Formula, Symmetry, Method, Result
AlCs3Ge2O7, C2/c, r2SCAN, mean Bader charge (Cs) 0.87 e; mean Bader charge (Al) 2.56 e; mean Bader charge (Ge) 2.43 e; mean Bader charge (O) -1.43 e
C16H28N10NiO10, P-1, r2SCAN+rVV10, mean Bader charge (Ni) 1.36 e; mean Bader charge (C) 0.65 e; mean Bader charge (O) -1.27 e; mean Bader charge (N) -0.86 e; mean Bader charge (H) 0.34 e
LiS3ScSr, P21/m, r2SCAN, mean Bader charge (Li) 0.86 e; mean Bader charge (Sr) 1.56 e; mean Bader charge (Sc) 1.89 e; mean Bader charge (S) -1.43 e
AuPd2Ti, Pmmn, r2SCAN, mean Bader charge (Ti) 1.59 e; mean Bader charge (Pd) -0.45 e; mean Bader charge (Au) -0.68 e
C6H12CaMnO12, C2/c, r2SCAN+U+rVV10, mean Bader charge (Ca) 1.66 e; mean Bader charge (Mn) 1.62 e; mean Bader charge (H) 0.45 e; mean Bader charge (C) 1.12 e; mean Bader charge (O) -1.29 e
Pd2Pt3W, P2/m, r2SCAN, mean Bader charge (W) 1.17 e; mean Bader charge (Pd) 0.02 e; mean Bader charge (Pt) -0.40 e
cubic F6HoKRb2, -, r2SCAN, mean Bader charge (Rb) 0.92 e; mean Bader charge (K) 0.88 e; mean Bader charge (Ho) 2.32 e; mean Bader charge (F) -0.84 e
CaGe2Pd4Sr, P-6m2, r2SCAN, mean Bader charge (Sr) 1.41 e; mean Bader charge (Ca) 1.44 e; mean Bader charge (Pd) -0.68 e; mean Bader charge (Ge) -0.06 e